DFT results

Cs₄GeTe₆ in P2₁/c, no. 14 by r2SCAN+rVV10 => electric field gradient (EFG) Vzz at germanium nuclei -4.80 ×10²¹ V/m², EFG asymmetry (Ge) 0.43, magnitude of CQ(Ge) 22.8 MHz, highest NQR transition frequency for Ge 3.74 MHz
La₂Ni₁₂P₇ in P6̄, no. 174 by r2SCAN meta-GGA => free-carrier plasma frequency 2.08 eV, root-mean-square Fermi velocity 2.27 ×10⁵ m/s, interconnect figure of merit ρλ 28.0 ×10⁻¹⁶ Ω m², lowest Drude plasma frequency 1.40 eV, largest principal plasma frequency 3.00 eV, ρλ along the most favorable axis 13.9 ×10⁻¹⁶ Ω m²
Mg₂IrAu in P4/mmm, no. 123 by r2SCAN meta-GGA => volume per atom 15.8 Å³/atom
Sc₂VRu₅B₂ in P4/mbm, no. 127 by r2SCAN meta-GGA => absorptive part of the interband relative permittivity at 0.5 eV 54, absorptive part of the interband relative permittivity at 0.75 eV 47, absorptive part of the interband relative permittivity at 1 eV 32, absorptive part of the interband relative permittivity at 1.25 eV 22, absorptive part of the interband relative permittivity at 1.5 eV 21, absorptive part of the interband relative permittivity at 2 eV 30
ScTiAl₄ in F4̄3m, no. 216 by r2SCAN meta-GGA => mean local plus induced spin moment per Ti atom 0.89 μB
Bi₂PdO₄ in I4cm, no. 108 by r2SCAN meta-GGA => magnitude of CQ(O) 4.43 MHz, highest NQR transition frequency for O 1.31 MHz
Sr₄ZnIn in P4/mmm, no. 123 by r2SCAN meta-GGA => shear modulus G 13.2 GPa, modulus of elasticity in tension 32.2 GPa, Poisson's ratio 0.22, density 3.75 g/cc, bulk modulus of elasticity 19.3 GPa, universal anisotropy index A^U 0.29
Na₂HgGaF₈ in Cmmm, no. 65 by r2SCAN meta-GGA => Hg spin moment magnitude (with SOC) 0.31 μB